[r²SCAN+rVV10] fully dehydroxylated α-quartz SiO2(0001) surface terminated by siloxane bridges, reaction ZrCl4 → ZrCl3* + Cl* (dissociative adsorption), 1.44 nm² cell (remark: this method missed its lab check on barriers; another bond may react more easily; may be largely strain): reverse barrier = 0.01 eV
[HSE06 on r²SCAN+rVV10 geometries] slab model of the tetragonal HfO2 (110) surface (P42/nmc, free-standing, 6 cation layers), indexed on a 3.6 × 3.6 × 5.2 Å cell, with 2 NH3 taken up on each face per 26 Å² cell (remark: not checked against measurements; it may have no barrier to the lower form; only metastable): γ_surf (mean of both faces, relative to the crystal and free NH3 at 0 K) = 1.06 J m-2, total energy referenced to the bulk monoclinic (P21/c) crystal and isolated NH3 molecules at T = 0 K = 441.9 meV per cation